First-principles data

Q: What does PBE+D3(BJ) give for TiSeTe (P3m1, #156)?
A: The formation energy is -0.92 eV/atom.